First-principles data

According to PBE0-D3(BJ), the gas-phase reaction InH2Br → InH + HBr (remark: not checked against measurements) has a ΔH‡ (298 K), one step of 163.3 kJ mol⁻¹ and an activation entropy ΔS‡ at T = 298 K and p = 1 bar for a single step of 8 J/(mol K).
According to rev-vdW-DF2//PBE0-D3(BJ), the gas-phase reaction Hf(CH3)2Cp2 → Hf(CH2)Cp2 + CH4 (remark: the same calculation in ωB97M-V missed its lab check on main-group barriers; the saddle lies below the separated products) has an enthalpy of activation at 298 K for a single step of 150.4 kJ mol⁻¹.
At the CCSD(T)//PBE0-D3(BJ) level, the gas-phase reaction Te(SiMe3)2 + H2O → Te(SiMe3)(OH) + SiHMe3 (remark: not checked against measurements; the barrier from the reactants' complex may be much higher) shows a ΔH‡ (298 K), one step, relative to separated reactants of 313.2 kJ mol⁻¹.
According to r²SCAN-D4//ωB97M-V, the gas-phase reaction Se(NMe2)2 + H2O → Se(NMe2)(OH) + HNMe2 (remark: not checked against measurements; the barrier from the reactants' complex may be much higher) has a ΔH‡ (298 K), one step, relative to separated reactants of 109.1 kJ mol⁻¹.
At the PW6B95-D3(BJ)//ωB97X-D3(BJ) level, the gas-phase reaction MoH2Cp2 + cyclo[OSiH2OSiH2OSiH2] → MoH(OSiH2OSiH2OSiH3)Cp2 (second reactant: a molecular model of a siloxane ring of three Si; surface modeled: silica) (remark: not checked against measurements; part of the path wasn't followed, so the barrier may be higher) shows an activation enthalpy at 298 K relative to the separated reactants on the singlet surface of 183.9 kJ mol⁻¹.
At the PBE0-D3(BJ)//ωB97X-D3(BJ) level, the gas-phase protolysis GeH4 + HCl → GeH3Cl + H2 (remark: the same calculation in ωB97M-V missed its lab check on activation energies) shows an activation enthalpy at 298 K relative to the separated reactants on the singlet surface of 153.7 kJ mol⁻¹.
According to CCSD(T)//PBE0-D3(BJ), the gas-phase reaction B(NEtMe)3 + H2O → B(NEtMe)2(OH) + HNEtMe (remark: not checked against measurements; the barrier from the reactants' complex may be much higher) has a ΔH‡ (298 K), one step, relative to separated reactants of 103.0 kJ mol⁻¹.
At the r²SCAN-D4//PBE0-D3(BJ) level, the gas-phase reaction SnH3(OEt) → SnH2 + EtOH (remark: not checked against measurements) shows a ΔH‡ (298 K), one step of 173.9 kJ mol⁻¹.
According to ωB97M-V//PBE0-D3(BJ), the gas-phase reaction Zn(C2H5)(hfac) → ZnH(hfac) + C2H4 (hfac: hexafluoroacetylacetonate) (remark: this method missed its lab check on main-group barriers) has an enthalpy of activation at 298 K for a single step of 196.0 kJ mol⁻¹.
At the PW6B95-D3(BJ)//ωB97X-D3(BJ) (ωB97X-V for some structures) level, the gas-phase reaction MoOF4 + HOSiH2OSiH2OH → Mo(OSiH2OSiH2OH)(OH)F4 (second reactant: a molecular model of a pair of neighbouring silanols; surface modeled: silica) (remark: not checked against measurements; a proton relay through the neighboring OH wasn't searched, and can be far lower) shows an activation enthalpy at 298 K relative to the separated reactants on the singlet surface of 77.3 kJ mol⁻¹.
At the ωB97M-V//ωB97X-D3(BJ) level, the addition channel of the gas-phase RuOF4 + NH3 reaction leading to Ru(NH2)(OH)F4 (remark: not checked against measurements; spin-contaminated) shows a ΔH‡(298 K) relative to separated reactants on the triplet surface of 97.4 kJ mol⁻¹.
According to CCSD(T)//PBE0-D3(BJ), the gas-phase reaction B(OtBu)3 + NH3 → B(NH2)(OtBu)2 + tBuOH (remark: not checked against measurements; the barrier from the reactants' complex may be much higher) has a ΔH‡ (298 K), one step, relative to separated reactants of 116.3 kJ mol⁻¹.
According to r²SCAN-D4//ωB97X-D3(BJ), the gas-phase silylation reaction TiCl4 + SiH2Cl2 → Ti(SiHCl2)Cl3 + HCl (remark: not checked against measurements) has an activation enthalpy at 298 K relative to the separated reactants on the singlet surface of 182.5 kJ mol⁻¹.
According to PBE0-D3(BJ)//ωB97X-D3(BJ), the gas-phase protolysis Ru(C2H5)Cp(CO)2 + N2H4 → Ru(NH2NH)(C2H5)(CO)2 + CpH (remark: the same calculation in ωB97M-V missed its lab check on activation energies; the saddle lies below the separated products; part of the path wasn't followed, so the barrier may be higher) has an activation enthalpy at 298 K relative to the separated reactants on the singlet surface of 86.5 kJ mol⁻¹.
According to r²SCAN-D4//ωB97X-D3(BJ), the gas-phase reaction HfI4 + cyclo[OSiH2OSiH2OSiH2OSiH2] → Hf(OSiH2OSiH2OSiH2OSiH2I)I3 (second reactant: a molecular model of a siloxane ring of four Si; surface modeled: silica) (remark: not checked against measurements; another of the model's groups binds in the highest saddle, which may lie too low) has an activation enthalpy at 298 K relative to the separated reactants on the singlet surface of 54.8 kJ mol⁻¹.
At the rev-vdW-DF2//PBE0-D3(BJ) level, the gas-phase reaction Al(CH3)3 → Al(CH2)(CH3) + CH4 (remark: the same calculation in ωB97M-V missed its lab check on main-group barriers) shows an enthalpy of activation at 298 K for a single step of 285.5 kJ mol⁻¹.
According to ωB97M-V//ωB97X-D3(BJ), the gas-phase reaction Ru(C2H5)Cp(CO)2 + cyclo[OSiH2OSiH2OSiH2OSiH2] → Ru(OSiH2OSiH2OSiH2OSiH2CH2CH3)Cp(CO)2 (second reactant: a molecular model of a siloxane ring of four Si; surface modeled: silica) (remark: not checked against measurements; part of the path wasn't followed, so the barrier may be higher) has an activation enthalpy at 298 K relative to the separated reactants on the singlet surface of 226.0 kJ mol⁻¹.
At the optB88-vdW//PBE0-D3(BJ) level, the gas-phase reaction AlH2Br → AlBr + H2 (remark: the same calculation in ωB97M-V missed its lab check on main-group barriers) shows an enthalpy of activation at 298 K for a single step of 281.1 kJ mol⁻¹.
According to ωB97M-V//PBE0-D3(BJ), the gas-phase reaction Sb(OMe)3 → SbH(OMe)2 + HCHO (remark: not checked against measurements) has a ΔH‡ (298 K), one step of 197.0 kJ mol⁻¹, a single-step barrier height in Gibbs free energy at 298 K and 1 bar of 200 kJ mol⁻¹, a single-step barrier height in Gibbs free energy at 500 K and 1 bar of 201 kJ mol⁻¹ and a single-step barrier height in Gibbs free energy at 700 K and 1 bar of 203 kJ mol⁻¹.
According to ωB97M-V//ωB97X-D3(BJ), the gas-phase reaction H2O + SiH(OSiH3)3 → H2 + Si(OH)(OSiH3)3 (second reactant: a molecular model of a hydride; surface modeled: silica) (remark: not checked against measurements) has an activation enthalpy at 298 K relative to the separated reactants on the singlet surface of 131.6 kJ mol⁻¹.
According to PW6B95-D3(BJ)//ωB97X-D3(BJ), the gas-phase ligand exchange MoF6 + BH3 → MoHF5 + BH2F (remark: not checked against measurements) has an activation enthalpy at 298 K relative to the separated reactants on the singlet surface of 18.7 kJ mol⁻¹.
At the ωB97M-V//PBE0-D3(BJ) level, the gas-phase reaction TeCl2 + H2O → TeCl(OH) + HCl (remark: not checked against measurements; the barrier from the reactants' complex may be much higher) shows a ΔH‡ (298 K), one step, relative to separated reactants of 52.5 kJ mol⁻¹, an apparent Gibbs free energy barrier of the single step at 298 K and 1 bar, relative to infinitely separated reactants of 96 kJ mol⁻¹, an apparent Gibbs free energy barrier of the single step at 500 K and 1 bar, relative to infinitely separated reactants of 126 kJ mol⁻¹ and an apparent Gibbs free energy barrier of the single step at 700 K and 1 bar, relative to infinitely separated reactants of 156 kJ mol⁻¹.
At the ωB97M(2)//PBE0-D3(BJ) level, the gas-phase reaction Ga(NEt2)3 → GaH(NEt2)2 + EtN=CHMe (remark: not checked against measurements) shows a ΔH‡ (298 K), one step of 167.5 kJ mol⁻¹.
According to PBE0-D3(BJ)//ωB97X-D3(BJ), the gas-phase ligand exchange SiH3N(CH3)2 + SiH2I2 → SiH3I + SiH2IN(CH3)2 (remark: not checked against measurements) has an activation enthalpy at 298 K relative to the separated reactants on the singlet surface of 37.5 kJ mol⁻¹.
According to PBE0-D3(BJ)//ωB97X-D3(BJ), the gas-phase reaction H2O + Si(NH2)4 → NH3 + Si(OH)(NH2)3 (second reactant: a molecular model of an amino group; surface modeled: silicon nitride) (remark: not checked against measurements) has an activation enthalpy at 298 K relative to the separated reactants on the singlet surface of 64.7 kJ mol⁻¹.
At the CCSD(T)//PBE0-D3(BJ) level, the gas-phase reaction BMe2(StBu) → BMe2(SH) + Me2C=CH2 (remark: not checked against measurements) shows a ΔH‡ (298 K), one step of 246.7 kJ mol⁻¹.
At the PBE0-D3(BJ) level, the gas-phase reaction TaF4(NEtMe) → TaF4(NHMe) + C2H4 (remark: not checked against measurements) shows a ΔH‡ (298 K), one step of 287.6 kJ mol⁻¹ and an activation entropy ΔS‡ at T = 298 K and p = 1 bar for a single step of 4 J/(mol K).
At the PBE0-D3(BJ) level, the gas-phase reaction Mo((CH3)3CN)2(N(CH3)2)2 → MoH((CH3)3CN)2(N(CH3)2) + CH3NCH2 (remark: the same calculation in ωB97M-V missed its lab check on main-group barriers) shows an enthalpy of activation at 298 K for a single step of 202.4 kJ mol⁻¹ and a one-step entropy of activation (298 K, 1 bar) of -14 J/(mol K).
At the r²SCAN-D4//ωB97X-D3(BJ) level, the gas-phase conversion of MoOCl4 to MoO(HCOO)Cl3 via protonolysis by HCOOH with release of HCl (remark: the same calculation in ωB97M-V missed its lab check on activation energies; the saddle lies below the separated products) shows an activation enthalpy at 298 K relative to the separated reactants on the singlet surface of -8.6 kJ mol⁻¹.
At the ωB97M(2)//PBE0-D3(BJ) level, the gas-phase reaction Al(C2H5)2(CH3O) → AlH(C2H5)2 + HCHO (remark: the same calculation in ωB97M-V missed its lab check on main-group barriers; the saddle lies below the separated products) shows an enthalpy of activation at 298 K for a single step of 185.6 kJ mol⁻¹.
According to ωB97M-V//ωB97X-D3(BJ), RhCl(PF3)2 + Si2H6 → RhH(PF3)2 + SiH3SiH2Cl (gas-phase ligand exchange) (remark: not checked against measurements; the saddle lies below the separated products) has an activation enthalpy at 298 K relative to the separated reactants on the singlet surface of -61.7 kJ mol⁻¹.
According to PBE0-D3(BJ), the gas-phase reaction AsH2Me → AsH + CH4 (remark: not checked against measurements; the products need a change of spin) has a ΔH‡ (298 K), one step of 201.9 kJ mol⁻¹ and an activation entropy ΔS‡ at T = 298 K and p = 1 bar for a single step of 6 J/(mol K).